Simulation summary

Within DD-r2SCAN, a Sn–Au defect pair (Sn_Si–Au_Si) in c-elemental silicon (in its lowest form at each charge) (remark: the spin is unsure) is found to have a relaxation volume (charge -1, Fermi level at the valence band top) of 13.4 Å³, a relaxation volume (charge -1, Fermi level at the conduction band bottom) of 16.1 Å³, a slope of the formation energy with tensile biaxial strain in the (001) plane (charge -1, Fermi level at the valence band top, minimum over orientations) of -141 meV/%, a slope of the formation energy with tensile biaxial strain in the (001) plane (charge -1, Fermi level at the valence band top, maximum over orientations) of -87 meV/%, a slope of the formation energy with tensile strain under uniaxial stress along [110] (charge -1, Fermi level at the valence band top, minimum over orientations) of -111 meV/% and a slope of the formation energy with tensile strain under uniaxial stress along [110] (charge -1, Fermi level at the valence band top, maximum over orientations) of 25 meV/%.

Within DD-r2SCAN, a Si–Mg defect pair (Si_Ga–Mg_Ga) in zinc blende gallium monophosphide (in its lowest form at each charge) (remark: not checked against measurements) is found to have a relaxation volume (charge 0) of 3.4 Å³, a slope of the formation energy with tensile biaxial strain in the (001) plane (charge 0, minimum over orientations) of -31 meV/%, a slope of the formation energy with tensile biaxial strain in the (001) plane (charge 0, maximum over orientations) of -17 meV/%, a slope of the formation energy with tensile strain under uniaxial stress along [110] (charge 0, minimum over orientations) of -18 meV/% and a slope of the formation energy with tensile strain under uniaxial stress along [110] (charge 0, maximum over orientations) of -7 meV/%.

Within DD-r2SCAN, a H–Hf defect pair (H_i–Hf_Al) in rhombohedral lanthanum aluminium oxide in R-3c, #167 (in its lowest form at each charge) (remark: rough, as the host's stress is far from linear; not checked against measurements) is found to have a relaxation volume (charge 0) of 20.3 Å³, a slope of the formation energy with tensile biaxial strain in the (001) plane (charge 0) of -442 meV/%, a slope of the formation energy with tensile strain under uniaxial stress along [100] (charge 0, minimum over orientations) of -261 meV/% and a slope of the formation energy with tensile strain under uniaxial stress along [100] (charge 0, maximum over orientations) of -14 meV/%.

Within r2SCAN meta-GGA, a Ta–Mg defect pair (Ta_Hf–Mg_Hf) in baddeleyite-type hafnium(IV) oxide (in its lowest form at each charge) (remark: not checked against measurements) is found to have a relaxation volume (charge -2, Fermi level at the valence band top) of 1.1 Å³ and a relaxation volume (charge -2, Fermi level at the conduction band bottom) of -0.6 Å³.

Within r2SCAN meta-GGA, I bound to the Al vacancy in RuAl (ruthenium monoaluminide) in Pm-3m, #221 (I next to 8 Ru and 6 Al) (remark: rough, from a coarse k-mesh) is found to have a relaxation volume of 6.8 Å³.

An Y–La defect pair (Y_Zr–La_Zr) in HfZrO4 (hafnium zirconate) in Pc, #7 (an ordered alloy, in its lowest form at each charge) was studied in r2SCAN meta-GGA (remark: not checked against measurements), where its relaxation volume (charge 0) equals 19.5 Å³, its slope of the formation energy with tensile biaxial strain in the (001) plane (charge 0) equals -309 meV/% and its slope of the formation energy with tensile strain under uniaxial stress along [100] (charge 0) equals -6 meV/%.

A Zn–Zn defect pair (Zn_Al–Zn_Al) in wurtzite aluminium nitride (in its lowest form at each charge) was studied in DD-r2SCAN (remark: the spin is unsure; not checked against measurements), where its relaxation volume (charge +1, Fermi level at the valence band top) equals 8.3 Å³, its relaxation volume (charge +1, Fermi level at the conduction band bottom) equals 15.3 Å³, its slope of the formation energy with tensile biaxial strain in the (001) plane (charge +1, Fermi level at the valence band top) equals -134 meV/%, its slope of the formation energy with tensile strain under uniaxial stress along [100] (charge +1, Fermi level at the valence band top, minimum over orientations) equals -76 meV/% and its slope of the formation energy with tensile strain under uniaxial stress along [100] (charge +1, Fermi level at the valence band top, maximum over orientations) equals 8 meV/%.

Within HSE06 hybrid DFT, vanadium (V, which isn't a vacancy) on Sn's site in rutile SnO2 in P42/mnm (in its lowest form at each charge) (remark: not checked against measurements) is found to have a relaxation volume (charge 0) of -7.4 Å³.

Within DD-r2SCAN, a Si–F defect pair (Si_Y–F_O) in bixbyite yttrium sesquioxide (in its lowest form at each charge) (remark: not checked against measurements) is found to have a relaxation volume (charge 0) of -2.5 Å³, a slope of the formation energy with tensile biaxial strain in the (001) plane (charge 0, minimum over orientations) of 4 meV/%, a slope of the formation energy with tensile biaxial strain in the (001) plane (charge 0, maximum over orientations) of 48 meV/%, a slope of the formation energy with tensile strain under uniaxial stress along [110] (charge 0, minimum over orientations) of -65 meV/% and a slope of the formation energy with tensile strain under uniaxial stress along [110] (charge 0, maximum over orientations) of 103 meV/%.

Within RPBE, a vacancy–Au defect pair (V_Al–Au_Al) in Al (aluminium) in Fm-3m, #225 (in the lowest form on its migration path) (remark: a rival form or path lies close; the same calculation in PBEsol missed its lab check) is found to have a relaxation volume of -5.2 Å³.

Within HSE06 hybrid DFT, Ag at the In position in zinc blende indium monophosphide in F-43m, #216 (in its lowest form at each charge) is found to have a relaxation volume (charge 0) of -4.6 Å³, a slope of the formation energy with tensile biaxial strain in the (001) plane (charge 0) of 18 meV/%, a slope of the formation energy with tensile strain under uniaxial stress along [110] (charge 0, minimum over orientations) of -12 meV/% and a slope of the formation energy with tensile strain under uniaxial stress along [110] (charge 0, maximum over orientations) of 30 meV/%.

Zn on Ga's site next to interstitial Li in β-Ga2O3 in C2/m (in its lowest form at each charge) was studied in DD-r2SCAN (remark: not checked against measurements), where its relaxation volume (charge +2, Fermi level at the valence band top) equals 12.4 Å³ and its relaxation volume (charge +2, Fermi level at the conduction band bottom) equals 26.8 Å³.

Interstitial C diffusion in Ag (metallic silver) in Fm-3m, #225 (at the highest saddle for diffusion in three dimensions, C next to 4 Ag) was studied in r2SCAN meta-GGA (remark: rough, from a coarse k-mesh), where its relaxation volume equals 9.2 Å³.

A vacancy–O defect pair (V_Zr–O_i) in ZrAl in Cmcm, #63 was studied in r2SCAN meta-GGA (remark: only metastable, as the same atoms are lower as a pair), where its relaxation volume (192-site supercell) equals -4.7 Å³, its distance from the defect atom to the nearest Al atom equals 1.99 Å and its distance from the O defect atom to the center of the vacant site equals 2.21 Å.

Within r2SCAN meta-GGA, the Ti interstitial in cubic boron monoarsenide in F-43m, #216 (in the lowest form on its migration path) (remark: not checked against measurements) is found to have a relaxation volume (charge +1, Fermi level at the valence band top) of 17.7 Å³ and a relaxation volume (charge +1, Fermi level at the conduction band bottom) of 16.6 Å³.

Within r2SCAN meta-GGA, F on O's site next to Ga on Ge's site in rutile GeO2 in P42/mnm (in its lowest form at each charge) (remark: not checked against measurements) is found to have a relaxation volume (charge 0) of 3.6 Å³, a slope of the formation energy with tensile biaxial strain in the (001) plane (charge 0) of -66 meV/% and a slope of the formation energy with tensile strain under uniaxial stress along [100] (charge 0) of -18 meV/%.